Calculated properties

Q: What does a mean-field microkinetic model on r2SCAN+rVV10//rev-vdW-DF2 (worse than guessing on published processes) give for thermally driven Mo ALD on the Mo(110) substrate with dicarbonyl(cyclopentadienyl)nitrosylmolybdenum dosed first, O2 second and H2 third (doses: 10 Pa for 2 s then 100 Pa for 10 s then 100 Pa for 10 s, with 5 s purges) (remark: this model missed its lab check; the model has no sink for the precursor's carbon, so any that stays limits growth; saturation is unsure, as dense layers rebuild the surface; self-limited growth; the cycles swing, perhaps falsely, and their mean is taken)?
A: The net Mo growth per cycle (400 °C) is 1.3 atoms/nm².